DFT results

Q: What does r2SCAN+rVV10 give for CoFeO(PO4) (C2/c)?
A: The largest altermagnetic band splitting is 0.42 eV and the mean altermagnetic band splitting is 0.084 eV.

Task: estimate the DFT-r2SCAN result for potassium barium iron hydride (KBaFeH7) (P-421m, #113) (no spin).
Answer: mass per unit volume 2.94 g/cm3 and cohesive energy 2.70 eV per atom

Task: estimate the DFT-r2SCAN result for Cu2LiPS4 (I-4, #82) (no spin).
Answer: mass per unit volume 3.45 g/cm3 and cohesive energy 3.66 eV per atom

Task: estimate the DFT-r2SCAN result for AlTiTaO6 (P2).
Answer: formation energy per atom -3.21 eV per atom